Q: What does HSE06 on r2SCAN geometries give for an O atom (bonded to 1 In, 2 Ga and 1 Zn; to 1 In and 2 Ga without the defect; 2.77 Å from the defect) at an O vacancy holding two H (charge +2; as one H on metal and a hydroxyl; the missing O was bonded to 2 In, 1 Ga and 1 Zn; nearest metals Zn at 2.0 Å, Ga at 2.1 Å, In at 2.6 Å, In at 2.7 Å and Ga at 3.3 Å) in low-density amorphous InGaZnO4 (4.75 g/cm³) (remark: such values missed their lab check; a learned potential made the glass)?
A: The NQCC C_Q for ¹⁷O is 3.44 MHz.

Q: What does LAK on r2SCAN geometries give for an O atom (bonded to 2 In and 1 Ga; to 3 In and 1 Ga without the defect; 2.85 Å from the defect) at interstitial H (charge -1; as a hydroxyl; nearest metals Ga at 2.5 Å, In at 2.6 Å, In at 2.8 Å, In at 2.9 Å and In at 3.0 Å) in amorphous In-Ga oxide (In:Ga = 1:1) (remark: such values missed their lab check; a learned potential made the glass; metals trap two of the electrons, and in HSE06 such forms are almost never as stable as charge +1; includes a lasting rearrangement of the glass)?
A: The NQCC C_Q for ¹⁷O is 5.14 MHz.

Q: What does DFT-r2SCAN give for an O atom (bonded to 1 In and 2 Zn; 2.76 Å from the defect) at interstitial H (charge -1; as a hydroxyl; nearest metals Ga at 2.5 Å, Zn at 2.8 Å, In at 2.9 Å, Ga at 3.0 Å and Zn at 3.3 Å) in amorphous In-Ga-Zn oxide (In:Ga:Zn = 1:1:2) (remark: such values missed their lab check; a learned potential made the glass; metals trap two of the electrons, and in HSE06 such forms are almost never as stable as charge +1; includes a lasting rearrangement of the glass)?
A: The NQCC C_Q for ¹⁷O is 3.30 MHz and the EFG tensor asymmetry is 0.41.

Q: What does HSE06 on r2SCAN geometries give for an O atom (bonded to 2 Ga and 1 Zn; 3.11 Å from the defect) at an O vacancy (charge 0; the missing O was bonded to 3 Ga; nearest metals Ga at 1.4 Å, Ga at 1.6 Å, Ga at 3.3 Å, Zn at 3.3 Å and Zn at 3.3 Å) in non-crystalline In–Ga–Zn oxide with [In]:[Ga]:[Zn] = 1:3:2 (remark: such values missed their lab check; a learned potential made the glass)?
A: The NQCC C_Q for ¹⁷O is 4.15 MHz.

Task: estimate the DFT-r2SCAN result for an O atom (of a hydroxyl; neighbours In at 2.16 Å (which has 6 O), In at 2.16 Å (6 O), Zn at 2.39 Å (5 O); H at 0.985 Å; 0.98 Å from the defect) at interstitial H (charge +1; as a hydroxyl; nearest metals Zn at 2.2 Å, In at 2.5 Å, In at 2.6 Å, In at 2.7 Å and In at 2.9 Å) in non-crystalline In–Ga–Zn oxide with [In]:[Ga]:[Zn] = 10:1:1 (remark: such values missed their lab check; a learned potential made the glass).
Answer: NQCC C_Q for ¹⁷O -4.72 MHz and EFG tensor asymmetry 0.05

Task: estimate the LAK on r2SCAN geometries result for an O atom (bonded to 3 In; 2.76 Å from the defect) at an O vacancy holding one H (charge -1; as H on metal; the missing O was bonded to 3 In and 1 Ga; nearest metals In at 2.2 Å, In at 2.2 Å, Ga at 2.6 Å, In at 2.9 Å and In at 3.0 Å) in non-crystalline In–Ga–Zn oxide with [In]:[Ga]:[Zn] = 4:1:1 (remark: such values missed their lab check; a learned potential made the glass; metals trap two of the electrons, and in HSE06 such forms are almost never as stable as charge +1; includes a lasting rearrangement of the glass).
Answer: NQCC C_Q for ¹⁷O 3.53 MHz

Task: estimate the HSE06 on r2SCAN geometries result for an O atom (bonded to 2 In and 1 Zn at 1.98 to 2.19 Å) in amorphous indium-zinc oxide (2:1 In:Zn) (defect-free, quenched sample 2) (remark: such values missed their lab check; a learned potential made the glass; the sign means little, as η is near 1).
Answer: NQCC C_Q for ¹⁷O 2.85 MHz

Q: What does DFT-r2SCAN give for an O atom (bonded to 1 In and 3 Ga; 3.16 Å from the defect) at an O vacancy (charge 0; the missing O was bonded to 1 In and 2 Ga; nearest metals Ga at 1.6 Å, Ga at 1.7 Å, In at 2.2 Å, In at 3.3 Å and Ga at 3.5 Å) in amorphous In-Ga oxide (In:Ga = 1:2) (remark: such values missed their lab check; a learned potential made the glass)?
A: The NQCC C_Q for ¹⁷O is 2.07 MHz and the EFG tensor asymmetry is 0.58.

Q: What does LAK on r2SCAN geometries give for an O atom (bonded to 3 In and 1 Zn at 1.96 to 2.22 Å) in non-crystalline In–Ga–Zn oxide with [In]:[Ga]:[Zn] = 4:2:3 (defect-free, quenched sample 6) (remark: such values missed their lab check; a learned potential made the glass)?
A: The NQCC C_Q for ¹⁷O is 2.03 MHz.

Task: estimate the r2SCAN with semicore states result for an O atom (bonded to 1 In and 2 Ga at 1.82 to 2.05 Å) in non-crystalline In–Ga–Zn oxide with [In]:[Ga]:[Zn] = 2:2:1 (defect-free, quenched sample 3) (remark: such values missed their lab check; a learned potential made the glass).
Answer: NQCC C_Q for ¹⁷O 5.21 MHz

Q: What does DFT-r2SCAN give for an O atom (bonded to 4 In; 2.82 Å from the defect) at interstitial H (charge -1; as a hydroxyl; nearest metals In at 2.6 Å, Zn at 2.6 Å, In at 2.7 Å, Zn at 2.7 Å and In at 2.8 Å) in amorphous In-Ga-Zn oxide (In:Ga:Zn = 5:1:6) (remark: such values missed their lab check; a learned potential made the glass; the structure isn't a minimum in HSE06; it may ionize in a larger cell; metals trap two of the electrons, and in HSE06 such forms are almost never as stable as charge +1)?
A: The NQCC C_Q for ¹⁷O is 2.19 MHz and the EFG tensor asymmetry is 0.72.

Q: What does HSE06 on r2SCAN geometries give for an O atom (bonded to 2 In and 2 Zn; 3.64 Å from the defect) at an O vacancy holding two H (charge +2; as one H on metal and a hydroxyl; the missing O was bonded to 3 In and 1 Zn; nearest metals Zn at 1.9 Å, In at 2.2 Å, In at 2.2 Å, In at 2.7 Å and Zn at 3.3 Å) in amorphous indium-zinc oxide (1:1 In:Zn) (remark: such values missed their lab check; a learned potential made the glass; the structure isn't a minimum in HSE06)?
A: The NQCC C_Q for ¹⁷O is -1.76 MHz.